a Si dangling bond (backed by two Si and one O) with added OH near the interface of SiO2 on Si0.75Ge0.25(001) strained to Si, 0.8 Å into the Si0.75Ge0.25 from interface 2 / hybrid DFT (HSE06) (remark: one site in one model; shallow levels aren't counted; a lower structure may be missing) / q (E_VBM ≤ EF ≤ E_CBM, Si₀.₇₅Ge₀.₂₅) 0.00 e
interstitial oxygen near the interface of a HfO₂/SiO₂ stack on Si₀.₇₅Ge₀.₂₅(001) strained to the Si lattice, 6.6 Å into the Si0.75Ge0.25 from interface 4, the lower (001) face of Si0.75Ge0.25 against SiO2, bonded to 2 Si at charge 0 / TASK (remark: one site in one model; shallow levels aren't counted) / q (E_VBM ≤ EF ≤ E_CBM, Si₀.₇₅Ge₀.₂₅) 0.00 e